{"compound": "substitutional Ga on an Al site near the amorphous Al₂O₃/amorphous InGa₃Zn₂O₈ interface", "system": "site in the amorphous Al₂O₃ film, 1.8 Å off interface 1, CN = 4 (O)", "method": "DFT-HSE06", "remark": "one site in one model; shallow levels aren't counted", "stable charge state across the a-InGa₃Zn₂O₈ band gap [e]": 0.00}